trigonal PaNpVO₆ (P3̄1c, #163) was studied in DFT (r2SCAN), where its electron effective mass m* equals 2.80 m_e.

orthorhombic CuCoF₅ (Immm, #71) was studied in r2SCAN+U, where its largest sphere-integrated spin magnetic moment equals 2.98 μB.

Within r2SCAN+U, tetragonal barium cobalt vanadate (I4₁/acd, #142) is found to have a mh (∥ ab) of 23 m_e and a hole eff. mass (c direction) of 7.1 m_e.

Ti3Ni12Sn (P4/mmm) was studied in DFT (r2SCAN), where its unscreened free-carrier plasma energy ħω_p equals 2.08 eV, its unscreened plasma energy (minimum over polarisation directions) equals 1.57 eV, its lowest volume plasmon energy Ep equals 14.88 eV, its localised surface plasmon Q factor (−ε1/ε2) for 633 nm light equals 0.19, its αs (opaque sample) equals 35 % and its light transmittance τv of a 10 nm layer equals 12 %.